Calculated properties

ordered Hg0.25Cd0.75Te in Amm2 was studied in DFT (r2SCAN), where its lowest optical-branch frequency at the BZ center (negative for an imaginary mode) equals 20.20 cm⁻¹.

Within DFT (r2SCAN), Sc3CoNi2 in P4/mmm (remark: doubtful) is found to have a lowest optical-branch frequency at the BZ center (negative for an imaginary mode) of 104.2 cm⁻¹.

Within DFT (PBEsol), Mn3MoGe2C2 in P3m1 is found to have a lowest optical-branch frequency at the BZ center (negative for an imaginary mode) of 86.82 cm⁻¹.

Within DFT (PBEsol), ordered Ga0.75Al0.25N in I-42m ((001)-plane biaxial strain: +2.4%) is found to have a lowest optical-branch frequency at the BZ center (negative for an imaginary mode) of 204.1 cm⁻¹, an average κ_L at 300 K of 94.65 W m-1 K-1, a phonon thermal conductivity perpendicular to the c-axis at 300 K of 96.65 W m-1 K-1, a κ_L,c(300 K) of 90.64 W m-1 K-1 and a mean phonon thermal conductivity κ_ph at 300 K, excluding phonon-isotope scattering of 101.3 W m-1 K-1.